Computed values

formula & symmetry & case & method & remark & log10 of the solubility in F atoms per host atom (100 °C) & log10 of the solubility in F atoms per host atom (400 °C) & log10 of the solubility in F atoms per host atom (800 °C) \\
\hline
Ru (ruthenium metal) & P6₃/mmc, no. 194 & interstitial F, under 1 bar of F2, if no compound forms & r2SCAN+rVV10 on rescaled r2SCAN geometries & not checked against measurements & -47.5 & -28.3 & -19.4 \\
W & Pm-3n & interstitial F, under 1 bar of F2, if no compound forms & PBEsol on rescaled r2SCAN geometries & not checked against measurements & -32.5 & -20.0 & -14.1 \\